Simulation summary

Crystal	Space group	System	Method	Remark	Result
NbN	P-6m2, #187	vacancy-mediated Ge diffusion, replacing niobium, with a niobium-site vacancy as its partner	r2SCAN	not checked against measurements; activation energies built on it missed their lab check	migration energy in the (001) plane 2.41 eV; upper bound on the 3D migration barrier 3.57 eV; E_saddle,max (solute hops) − E_min (solute–vacancy pair) 0.24 eV
AlRh	Pm-3m, #221	vacancy-mediated Li diffusion, replacing aluminum, with an aluminum-site vacancy as its partner	RPBE on r²SCAN geometries	not checked against measurements; activation energies built on it missed their lab check	migration energy for three-dimensional diffusion 2.01 eV; E_saddle,max (solute hops) − E_min (solute–vacancy pair) 1.59 eV